Simulation summary

| compound | system | method | remark | result |
|---|---|---|---|---|
| otherwise H-covered Ge(001)-2×1 | reaction SiH2I2(g) → SiH2I* + I* (dissociative adsorption) at the two atoms of one dimer (bare Ge and bare Ge), 2.56 nm² cell | transition-state theory on rev-vdW-DF2//r²SCAN+rVV10 | r2SCAN+rVV10 missed its lab check on barriers | log10 of the gas-surface reaction rate in s⁻¹ per free site at a reactant gas pressure of 1 Torr and 300 °C 2.8; log10 of the gas-surface reaction rate in s⁻¹ per free site at a reactant gas pressure of 1 Torr and 400 °C 2.4; log10 of the gas-surface reaction rate in s⁻¹ per free site at a reactant gas pressure of 1 Torr and 500 °C 2.2; log10[k(300 °C)/s⁻¹], starting from the adsorbed state 10.3; log10[k(400 °C)/s⁻¹], starting from the adsorbed state 10.5; log10[k(500 °C)/s⁻¹], starting from the adsorbed state 10.7 |
| gaseous BCl2(OiPr) | name: dichloro(isopropoxy)borane | binary-encounter-Bethe (BEB) theory on Hartree-Fock orbitals with an ωB97M-V threshold | not checked against measurements | total cross section for ionization by electron impact at 100 eV 15.9 Å²; total cross section for ionization by electron impact at 200 eV 12.8 Å²; total cross section for ionization by electron impact at 500 eV 7.53 Å²; total cross section for ionization by electron impact at 1000 eV 4.57 Å² |
| rearranged form of α-cristobalite SiO2(101) with NH2 | recoil ejection of O from the surface, kick along the outward normal to the O atom, which has 2 O-Si bonds to the surface and lies 2.29 Å below the highest atom, 1.63 nm² cell at 0 K, one trajectory after a recoil of 12.33 eV | r²SCAN molecular dynamics | - | atomic-sphere magnetic moment of the O at t = 56.78 fs 1.46 μ_B; atomic-sphere magnetic moment of the O at t = 70.28 fs 1.55 μ_B; atomic-sphere magnetic moment of the O at t = 83.78 fs 1.54 μ_B |
| sphalerite-type GaN with Y occupying 4.17% of the cation sublattice | fully relaxed, single Ga46Y2N48 SQS | HSE06 on r²SCAN+rVV10 geometries | not checked against measurements | VBM relative to wurtzite, aligned at the anions 0.01 eV; CBO with respect to the wurtzite phase (anion-aligned, positive if higher than in wurtzite) -0.18 eV |
| interstitial oxygen in amorphous indium gallium zinc oxide (In:Ga:Zn = 1:1:2) | at a site where it rests at charge 0 as a peroxide ion, with O bonded to Ga at 1.90 Å, In at 2.47 Å, and O bonded to Ga at 1.89 Å, Zn at 2.03 Å | HSE06 hybrid DFT | a learned potential made the glass; not checked against measurements, and a related check on crystals missed; a single hole may be bound too weakly; one site in one model; a lower form of another sort isn't counted | (0/-) CTL below the CBM -0.10 eV; (0/-) CTL above the VBM 2.66 eV |
| surface-bound Mo(OH) on silicon-terminated Mo3Si(110) | - | optB88-vdW//rev-vdW-DF2 | the same calculation in rev-vdW-DF2 missed its lab check | formation energy (reference species: Mo(s), H2O(g), H2(g)) -0.21 eV |
| a-Al2O3 slab with 7.2 surface OH per nm² | reaction C4H11O3Si* + H* → Si(nBu)(OH)3 at a full inhibitor layer of butyltrihydroxysilane (bound by Si(nBu)(OH)3 + OH* → SiC4H11O3* + H2O; 3.6 per nm²), 1.11 nm² supercell | transition-state theory on rev-vdW-DF2//r²SCAN+rVV10 | r2SCAN+rVV10 missed its lab check on layers' densities and losses; one patch of a glass that a learned potential made; the slab has a lower form; with estimated vibrations | forward Arrhenius activation energy at 250 °C 0.85 eV; log10 of the forward reaction rate constant in s⁻¹, T = 250 °C 4.7; log10 of the reverse rate constant in s⁻¹ at 250 °C 12.4; Arrhenius activation energy of the gaseous product's desorption step, 250 °C 1.81 eV; log10 k_des (k_des in s⁻¹) for the gaseous product at 250 °C 2.3 |
| (-1 -4 5 14)/(-1 -5 6 13) asymmetric grain boundary (33°) in hcp Ru | - | r2SCAN meta-GGA | not checked against measurements | GB energy 2.23 J/m^2 |